r²SCAN+rVV10 gives Pm-3m SrTiO3(100) on P63mc InN(10-10) a W_sep of 1.64 J m-2, a d_min (film–substrate) of 1.91 Å and an interfacial dipole of 0.41 eV.
r²SCAN+rVV10 gives Fd-3m LuRh2(110) on P3121 Te(10-10) (remark: this method failed a lab check: work of separation) a W_sep of 2.52 J m-2.